At the r²SCAN+rVV10 level, the etch step *GaCl2 + HCl(g) → *GaCl2-Cl + H (on 1 As), where Cl is shared with Ga (HCl splitting its H-Cl bond; once the site has reacted with 2 HCl) on adsorbate-free GaAs(110) (A_cell = 1.35 nm²) shows a zero-point contribution to the adsorption energy of the reactant of 0.04 eV and a zero-point term in the energy of reaction, referenced to the separated reactants of 0.04 eV.
At the r²SCAN+rVV10 level, the reaction SiH2(NHtBu)2 → SiH2(NHtBu)* + NHtBu* (dissociative adsorption) on bare α-Al2O3(0001) (A_cell = 1.37 nm²) (remark: includes a rearrangement of the surface; that state lies past the path's highest saddle) shows a zero-point vibrational energy (ZPVE) correction to the adsorption energy prior to reaction of 0.07 eV.